First-principles data

orthorhombic BaYAgS3 (space group Cmcm) by r²SCAN -> field gradient Vzz (Ag) -3.13 ×10²¹ V/m², field gradient's asymmetry (Ag) 0.83, field gradient Vzz (Ba) -1.07 ×10²¹ V/m², field gradient's asymmetry (Ba) 0.54, quadrupole coupling size (Ba) 6.09 MHz, highest NQR line (Ba) 3.19 MHz
triclinic Cu2Ti5S10 (space group P-1) by r²SCAN -> field gradient Vzz (Cu) 0.94 ×10²¹ V/m², field gradient's asymmetry (Cu) 0.46, quadrupole coupling size (Cu) 5.02 MHz, highest NQR line (Cu) 2.60 MHz
SbAs (space group R-3m) by r²SCAN+rVV10 -> field gradient Vzz (Sb) -9.94 ×10²¹ V/m², field gradient's asymmetry (Sb) 0.00, quadrupole coupling size (Sb) 131 MHz, highest NQR line (Sb) 39.2 MHz, field gradient Vzz (As) -3.99 ×10²¹ V/m², field gradient's asymmetry (As) 0.00
triclinic C13H16AgBrN2 (space group P-1) by r²SCAN+rVV10 -> field gradient Vzz (Ag) -23.5 ×10²¹ V/m², field gradient's asymmetry (Ag) 0.57, field gradient Vzz (Br) 15.5 ×10²¹ V/m², field gradient's asymmetry (Br) 0.63, quadrupole coupling size (Br) 116 MHz, highest NQR line (Br) 61.7 MHz
C15H12ClN3O (space group P-1) by r²SCAN+rVV10 -> field gradient Vzz (O) -18.2 ×10²¹ V/m², field gradient's asymmetry (O) 0.31, quadrupole coupling size (O) 11.3 MHz, highest NQR line (O) 3.32 MHz, field gradient Vzz (Cl) 34.5 ×10²¹ V/m², field gradient's asymmetry (Cl) 0.11
orthorhombic LaGa2Al4 (space group Cmmm) by r²SCAN -> field gradient Vzz (La) 4.73 ×10²¹ V/m², field gradient's asymmetry (La) 0.18, quadrupole coupling size (La) 23.6 MHz, highest NQR line (La) 5.03 MHz, field gradient Vzz (Ga) 1.58 ×10²¹ V/m², field gradient's asymmetry (Ga) 0.60
Ca5Ag2Ge (space group I4/mcm) by r²SCAN -> field gradient Vzz (Ag) -4.92 ×10²¹ V/m², field gradient's asymmetry (Ag) 0.39, field gradient Vzz (Ge) 3.18 ×10²¹ V/m², field gradient's asymmetry (Ge) 0.00, quadrupole coupling size (Ge) 15.1 MHz, highest NQR line (Ge) 2.51 MHz
tetragonal Yb2InGe2 (space group P4/mbm) by r²SCAN -> field gradient Vzz (In) -8.06 ×10²¹ V/m², field gradient's asymmetry (In) 0.00, quadrupole coupling size (In) 151 MHz, highest NQR line (In) 25.1 MHz, field gradient Vzz (Ge) -13.7 ×10²¹ V/m², field gradient's asymmetry (Ge) 0.01